Calculated properties

HfSi2 [Cmcm], Si on Hf's site paired with one Hf vacancy / RPBE (remark: not checked against measurements) / binding energy (> 0 is attractive) for Hf vacancy and Si on Hf's site: 0.00 eV